scalar-relativistic r2SCAN run on an isolated pair of neutral Ne and Lu atoms, lowest electronic state found, the interaction energy over the bare nuclei's repulsion (remark: not checked against measurements) finished: screening function (3.25 Å apart) = 1.12e-05
transition-state theory on HSE06-D3(BJ)//r2SCAN+rVV10 run on amorphous Si3N4 with 4.3 NH2 and 4.3 NH per nm², reaction N-H* + SiH3Cl → N-SiH3* + HCl, 1.16 nm² cell, gas at 10 Pa (remark: r2SCAN+rVV10 missed its lab check on sticking probabilities; its edge-sharing tetrahedra may be unusually reactive; one patch of a glass that a learned potential made; the adsorbed by-product has given its proton to another atom; the slab has a lower form) finished: log10 of the net rate per site in s⁻¹, ignoring competing reactions (150 °C) = 2.9, log10 of the net rate per site in s⁻¹, ignoring competing reactions (250 °C) = 2.5, log10 of the net rate per site in s⁻¹, ignoring competing reactions (350 °C) = 2.1, log10 of the net rate per site in s⁻¹, ignoring competing reactions (450 °C) = 1.9
PBE0-D3(BJ)/SMD//B3LYP-D4 with no outer waters and a literature proton hydration energy run on acid dissociation [MoOF4(HF)] ⇌ [MoOF5]⁻ + H⁺ in water (remark: the same calculation in ωB97M-V/SMD missed its lab check; the method's mean absolute error on like measurements is 4.1 log units) finished: pKa at 25 °C = -10.8
DFT-r2SCAN run on amorphous In-Ga oxide (In:Ga = 1:1), O atom (bonded to 1 In and 2 Ga; 3.59 Å from the defect) at an O vacancy (charge +2; the missing O was bonded to 1 In and 2 Ga; nearest metals Ga at 1.8 Å, In at 2.3 Å, Ga at 2.7 Å, Ga at 2.8 Å and In at 3.2 Å) (remark: such values missed their lab check; a learned potential made the glass; includes a lasting rearrangement of the glass) finished: quadrupole coupling C_Q of ¹⁷O = 4.58 MHz, field-gradient asymmetry η = 0.41